Calculated properties

Compound, Space group, Case, Functional, Remark, Result, lab value
Mg3N2O8, P21/c, +1% uniaxial strain along [001], PET-OMAD-S (machine-learned potential), -, ΔE vs. the undeformed cell 0.366 meV/atom; uniaxial normal stress (compression negative) 1.089 GPa, -
CdZn2Te3, P3m1, under uniaxial strain of -2% in the [1-100] direction, PBEsol+D3, -, computed band gap Eg 0.56 eV, -
ZrTiSn2Se8, P2/m, -, vdW-DF-cx, -, electronic density of states near the Fermi level (within about 0.4 eV) 0.333 states/eV per atom, -
ordered Ga0.25Al0.75S, I-42m, -, MACE-MPA-0 (machine-learned potential), -, lowest zone-centre optic mode frequency (negative when imaginary) -127.0 1/cm, -
La2YLuO6, Pm, -, DFT-PBE, doubtful, harmonic average of the effective mass of holes over crystal directions 2.411 m_e, -
Mn2Co3Ni3, P-4m2, -, DFT-PBEsol, -, magnetic moment 1.04 μB per atom, -
SrSi2, R-3m, -, MACE-MPA-0 (machine-learned potential), -, B0 64 GPa, "SrSi2 (SrSi2 type, P4332): bulk modulus = 50.3 GPa"
Ge5Si3, P3m1, +1.2% uniaxial strain along [1-100], GFN1-xTB (tight binding), -, lowest zone-centre optic mode frequency (negative when imaginary) 44.72 1/cm, -